| Formula | Space group | System | Theory | Remark | ⁶⁷Zn Fermi contact parameter a [MHz] | ⁶⁷Zn anisotropic hyperfine constant b (A∥ = a + 2b) [MHz] |
|---|---|---|---|---|---|---|
| InGaZnO4 | P2/m, no. 10 | F_O-F_i pair, Ga and Zn ordered in rows, charge +2, spin 1, on the O site with 2 Ga and 2 Zn at a mean 1.99 Å, about C1 symmetry, nucleus: Zn with 5 O at 1.96 to 2.13 Å, 5.05 Å from the atom with the most spin | PBEsol on HSE06 geometries | the defect's images may have set the spin's place; the isotropic part lacks core polarization | -8.83 | 1.54 |
| wurtzite ZnO | - | C_O center, charge -1, spin 1/2, about C1 symmetry, nucleus: Zn with 1 C at 1.97 Å and 3 O at 2.00 to 2.04 Å, 1.97 Å from the atom with the most spin | HSE06 | the isotropic part lacks core polarization | 53.5 | 6.32 |